Simulation summary

When a neutral H interstitial in Hg3SeTe2 (P3m1, #156) (24-atom host supercell, chemical potentials taken from the elemental phases) is calculated with DFT (PBEsol), the E_f is 0.79 eV.
We ran DFT (PBE) on Ta2Nb13C6N9 (P1) (middle pair) and found that its density of states within about 0.4 eV of the Fermi energy is 0.451 states/eV per atom and its binding energy Eb of the defect pair (negative for attraction) is 0.015 eV.
We ran DFT (PBEsol) on Mn2NbVO7 (Cm) and found that its electron band mass is 2.01 m₀.
When a (010)-oriented Ga2Al3As2Sb3 surface (Cm, #8) (8.5 Å thick layer) is calculated with PW91 (remark: doubtful: it includes the strain energy of another functional's geometry), the surface energy is 0.57 J/m^2.
When SnSi2Ge3N8 (Pm, #6) is calculated with PET-OMAD-S (machine-learned potential), the Voigt–Reuss–Hill shear modulus is 75.74 GPa, the modulus of elasticity (Hill average) is 193.6 GPa, the highest Gamma-point phonon wavenumber of the calculated cell is 949.1 cm^-1 and the enthalpy of mixing ΔH_mix from the Pm end members Si3Ge3N8 and Sn3Ge3N8 is 59.45 meV per atom.
We ran DFT-LDA on Zn4ZrP2As2 (P4/mmm, #123) and found that its E_form is -0.28 eV atom⁻¹.
When CoAl (cobalt aluminide) (P4/mmm, #123) (-0.5% biaxial strain in the (001) plane) is calculated with DFT (PBE), the lattice parameter along the a axis is 2.837 Å and the length of lattice vector c is 2.864 Å.
We ran r²SCAN+D3(BJ) on Cl substituting for S in NbMoS2Se2 (P-6m2) (1 in 8) and found that its substitutional energy is -0.82 eV.